Computed values

(0001) face of β-Si₃N₄ carrying 6.0 Si–H and 6.0 NH per nm², etch step (*N)2(*NH)SiH + HF(g) + HF(g) → (*N)2(*NH)SiF + HF(g) + H2(g) (HF replacing H, with a second HF as the proton's relay), 1.50 nm² cell by HSE06-D3(BJ)//r2SCAN+rVV10 with a ωB97M-V cluster correction (remark: not checked against measurements) → simultaneous adsorption energy of both reactant molecules (below zero when bound) -0.86 eV, net energy change from isolated reactants to isolated products -1.52 eV, final-state energy relative to the separated reactants (products still adsorbed) -1.94 eV, E_des (both gaseous products together) 0.42 eV
amorphous SiO₂ with a surface OH concentration of 4.1 × 10¹⁴ cm⁻², etch step (*O)2Si(OH)2 + HF(g) + H2O(g) → (*O)SiF(OH)2 + *OH + H2O(g) (HF breaking the Si-O back bond, with H2O as the proton's relay), at a site where one Si atom starts bonded to O at 1.60, O at 1.63, O at 1.64, O at 1.64 Å, 1.45 nm² cell by HSE06-D3(BJ)//r2SCAN+rVV10 (remark: not checked against measurements; one patch of a glass that a learned potential made; one site of one small amorphous model; the surface is metastable, as it has a lower form) → joint adsorption energy of both molecules prior to reaction, with negative values for bound states -1.35 eV, energy of reaction between the separated reactants and the separated products -0.46 eV, lowest reaction energy found among the sites, separated reactants to separated products -0.73 eV, E(adsorbed products) − E(separated reactants) -1.08 eV